r²SCAN+rVV10 run on NH2/NH-terminated β-Si3N4(0001) (6.0 NH2/nm², 6.0 NH/nm²), etch step (*N)2SiF2 + SF4(g) → (*N)SiF3 + *N(SF3) (SF4 breaking the Si-N back bond; once the site has reacted with 1 HF; the site also has a dative bond to *NH2), periodic slab with a lateral area of 1.50 nm² finished: slab valence band maximum (VBM) including surface states, relative to vacuum, before reaction = -4.59 eV, slab conduction band minimum (CBM) including surface states, relative to vacuum, before reaction = -0.72 eV, slab HOMO energy vs. vacuum after reaction, with any gas-phase product removed = -5.38 eV, E_LUMO − E_vac of the slab (after the step, any gaseous product desorbed) = -2.29 eV
r²SCAN+rVV10 run on trimethylsilylated amorphous SiO2 (2.1 OSi(CH3)3 nm⁻², 2.1 OH nm⁻²), etch step (*O)3Si(OSi(CH3)3) + H2O(g) → (*O)3Si(OH) + Si(CH3)3(OH)(g) (H2O replacing OSi(CH3)3), initial d(Si-O) = 1.59, 1.61, 1.65, 1.65 Å at the reacting Si, 1.59 Å bond broken, cell area 1.45 nm² (remark: one patch of a glass that a learned potential made; one site of one small amorphous model) finished: slab HOMO energy vs. vacuum after reaction, with any gas-phase product removed = -7.23 eV, E_LUMO − E_vac of the slab (after the step, any gaseous product desorbed) = -1.64 eV, Δμ⊥ per cell (outward positive, post-step minus pre-step surface, any gas product gone) = -0.19 e Å
r²SCAN+rVV10 run on dimerized Si(100)-(2×1) with one terminal Si-F bond per dimer atom, etch step (*Si)SnF3 → *SiF + SnF2(g) (SnF2 leaving; once the site has reacted with 2 F2; Sn in place of the reacting Si atom), periodic slab with a lateral area of 1.18 nm² (remark: its k-points omit Γ, so the gap may be too wide; may include the relief of strain in an etched pit) finished: slab HOMO energy vs. vacuum after reaction, with any gas-phase product removed = -6.84 eV, E_LUMO − E_vac of the slab (after the step, any gaseous product desorbed) = -5.28 eV